## CdZn4O5 (Cm)
PBE results
lattice constant a: 5.761 Å
lattice constant b: 3.326 Å
lattice constant c: 13.94 Å

## TiO2-II (Pbcn), (001) surface, 4.9 Å film
SCAN results
electron affinity: 4.50 eV
lab value: TiO2 (phase not stated): electron affinity = 3.9 eV

## MgAl5, (010) film, about 7 Å thick ({110} on the underlying cubic axes), with Zn for the outermost Al
r2SCAN+SOC results
calculated band gap: 0.00 eV

## orthorhombic nickel monogermanide (Pnma), (100) facet, d_slab = 5.3 Å
PBE results
work function: 4.45 eV